Computed values

According to OFR2, the neutral Mo vacancy in MoNbTaP3 (Cm) (36-atom supercell, referenced to the pure elements) (remark: doubtful: it includes the strain energy of another functional's geometry) has an energy of formation of 2.9 eV.

According to HSE06 hybrid DFT, the neutral Y vacancy in Pd6Y2B (Fm-3m) (36-atom supercell, referenced to the pure elements) (remark: doubtful: it includes the strain energy of another functional's geometry) has an energy of formation of 2.9 eV.

According to optB88-vdW, neutral B at an interstitial site in Sn4AuPd3Ba2 (P-4m2) (30-atom supercell, referenced to the pure elements) (remark: doubtful: it includes the strain energy of another functional's geometry) has an energy of formation of 2.3 eV.

According to r2SCAN meta-GGA, a neutral Si-on-Fe antisite (next to 2 Mn and 6 Si) in MnFeSi (P3m1) (36-atom cell, from the pure elements) (remark: not the ground state; doubtful) has an energy of formation of 1.5 eV.

At the r2SCAN meta-GGA level, neutral antisite Ge on the P sublattice in Fe2YGeP (I4mm) (25-atom supercell, referenced to the pure elements) shows an energy of formation of 1.7 eV.

At the LAK level, a neutral Se vacancy (site 2 of 2) in Zn2SeTe (Pmm2) (24-atom cell, from the pure elements) (remark: doubtful: it includes the strain energy of another functional's geometry) shows an energy of formation of 3.6 eV.

According to r²SCAN+D3(BJ), the neutral Se vacancy in SnTaS2Se2 (P-3m1) (24-atom supercell, referenced to the pure elements) has an energy of formation of 2.6 eV.

According to r2SCAN meta-GGA, a neutral Ag vacancy (site 6 of 7) in AuAg12Sn3 (Amm2) (32-atom cell, from the pure elements) has an energy of formation of 0.6 eV.

According to r²SCAN+SOC, the neutral N self-interstitial in W3TiN4 (Imm2) (32-atom supercell, referenced to the pure elements) (remark: doubtful: it includes the strain energy of another functional's geometry) has an energy of formation of 3.9 eV.

At the DFT (PBEsol) level, the neutral Zn vacancy (site 4 of 4) in Zn7SSe6 (Imm2) (28-atom supercell, referenced to the pure elements) shows an energy of formation of 3.2 eV.

According to HSE06 hybrid DFT, neutral antisite Mo on the Al sublattice in Al2Mo5W (P-4m2) (32-atom supercell, referenced to the pure elements) (remark: doubtful: it includes the strain energy of another functional's geometry) has an energy of formation of 2.0 eV.

At the MACE-MPA-0 (machine-learned potential) level, a neutral Ag-on-Co antisite (next to 3 Ag, 8 Co and 1 Cu) in Co6AgCu (C2/m) (32-atom cell, from the pure elements) shows an energy of formation of 0.6 eV.

At the DFT-LDA level, neutral antisite Rh on the Pd sublattice in Pd3Rh (Pm-3m) (32-atom host supercell, Rh-rich regime) (remark: doubtful: it includes the strain energy of another functional's geometry) shows an energy of formation of 0.3 eV.

At the HSE06 hybrid DFT level, neutral antisite P on the Mn sublattice in MnBaP2O7 (P-1) (44-atom supercell, referenced to the pure elements) shows an energy of formation of 4.8 eV.

According to r²SCAN+SOC, the neutral Si vacancy (site 7 of 8) in Ni3Pt5Si8 (Pm) (32-atom supercell, referenced to the pure elements) (remark: doubtful: it includes the strain energy of another functional's geometry) has an energy of formation of 1.2 eV.

According to DFT (PBEsol), neutral antisite Zr on the Sn sublattice (site 1 of 4) in Sn5AlMn6Zr (P-6m2) (39-atom supercell, referenced to the pure elements) has an energy of formation of 0.0 eV.

At the HSE06 hybrid DFT level, a neutral Ru-on-Ta antisite (next to 6 Ru and 8 Ta) in Ta2Ru (Cmcm) (36-atom cell, Ru-rich) (remark: doubtful: it includes the strain energy of another functional's geometry) shows an energy of formation of 0.1 eV.

According to DFT (PBEsol), the neutral Li vacancy (site 1 of 6) in TaLi3O4 (P2/c) (48-atom supercell, referenced to the pure elements) has an energy of formation of 5.0 eV.

According to vdW-DF2, a neutral Mg vacancy in MgZr2Pt2 (P4/mbm) (30-atom cell, from the pure elements) (remark: doubtful: it includes the strain energy of another functional's geometry) has an energy of formation of 1.5 eV.

According to DFT (PBEsol), the neutral Ga vacancy (site 2 of 4) in Al3Ga4N5P2 (Cm) (28-atom supercell, referenced to the pure elements) has an energy of formation of 5.8 eV.

According to HSE06 hybrid DFT, neutral antisite Nb on the Al sublattice (next to 8 Al, 1 Nb, 1 Ti and 2 W) in Al12WNb2Ti (Cmm2) (48-atom supercell, referenced to the pure elements) (remark: doubtful: it includes the strain energy of another functional's geometry) has an energy of formation of 1.1 eV.

According to SevenNet-l3i5 (machine-learned potential), neutral F at an interstitial site in ZnSnGe2O6 (R3) (40-atom supercell, referenced to the pure elements) has an energy of formation of -1.5 eV.

According to DFT (PBEsol), the neutral As vacancy (site 5 of 5) in Ga8P3As5 (Cm) (32-atom supercell, referenced to the pure elements) has an energy of formation of 2.9 eV.

At the DFT (PBEsol) level, the neutral As vacancy in AlNa3As2 (Ibam) (48-atom supercell, referenced to the pure elements) shows an energy of formation of 2.6 eV.

At the HSE06 hybrid DFT level, neutral H at an interstitial site in CuRu2O6 (P42/mnm) (36-atom supercell, referenced to the pure elements) (remark: doubtful: it includes the strain energy of another functional's geometry) shows an energy of formation of -1.4 eV.

At the MACE-MPA-0 (machine-learned potential) level, a neutral H interstitial in ScRu6P4 (P-6m2) (33-atom cell, from the pure elements) shows an energy of formation of 0.5 eV.

According to DFT (PBEsol), the neutral Au vacancy in AuFr4Br3 (Cmmm) (32-atom supercell, referenced to the pure elements) has an energy of formation of 0.4 eV.

According to DFT (PBEsol), a neutral Pd vacancy in ZrPdIn5 (P4/mmm) (28-atom cell, from the pure elements) has an energy of formation of 1.4 eV.

According to SevenNet-l3i5 (machine-learned potential), the neutral Rb vacancy in MnRbAs (P4/nmm) (24-atom supercell, referenced to the pure elements) has an energy of formation of 0.8 eV.

According to DFT (PBEsol), a neutral S vacancy (site 2 of 4) in Zn7S4Te3 (R3m) (42-atom cell, from the pure elements) has an energy of formation of 3.8 eV.

At the DFT-LDA level, the neutral Ag vacancy in CuAg4 (C2/m) (30-atom host supercell, Cu-rich regime) (remark: doubtful: it includes the strain energy of another functional's geometry) shows an energy of formation of 1.7 eV.

At the DFT-LDA level, the neutral Ti vacancy (12-fold site) in CoTi5 (P63/mmc) (36-atom host supercell, Ti-rich regime) (remark: doubtful: it includes the strain energy of another functional's geometry) shows an energy of formation of 2.3 eV.